Calculated properties

1. TaNbInC (space group P-3m1): r²SCAN bulk modulus B0 179 GPa
2. GdNaTe4 (space group P4/nbm, no. 125): r²SCAN+rVV10 n(Gd 5d) per atom summed over filled states 2.0, n(Gd 4f) per atom summed over filled states 7.1, Gd 4f-band center vs. VBM (occupied states) -5.89 eV, n(Te 5s) per atom summed over filled states 1.8, Te 5s-band center vs. VBM (occupied states) -11.46 eV, n(Te 5p) per atom summed over filled states 4.4
3. CoSb2Y5 (space group Pnma, no. 62): r²SCAN+rVV10 log-log slope of magnetic moment versus volume 2.29, bulk modulus of elasticity 64.0 GPa
4. TaZn (space group Cmme, no. 67): r²SCAN formation energy from the elements 0.0 eV/atom
5. Ga3GeLa2 (space group Pmm2, no. 25): r²SCAN n(Ga 4p) per atom summed over filled states 2.2, centre of gravity of the occupied Ga 4p states with respect to the Fermi energy -2.73 eV, n(Ge 4s) per atom summed over filled states 1.2, centre of gravity of the occupied Ge 4s states with respect to the Fermi energy -9.12 eV, n(Ge 4p) per atom summed over filled states 2.8, centre of gravity of the occupied Ge 4p states with respect to the Fermi energy -3.00 eV
6. Al3La3Si2 (space group Cmcm, no. 63): r²SCAN average interband ε₂ between 800 and 2500 nm 28
7. I6PbPt (space group C2/m, no. 12): r²SCAN+rVV10 average partial charge on lead by Bader partitioning 1.01 e, average partial charge on platinum by Bader partitioning 0.12 e, average partial charge on iodine by Bader partitioning -0.19 e
8. F4OOs (space group P21/c, no. 14): r²SCAN+rVV10 E_coh (SOC) 4.18 eV/atom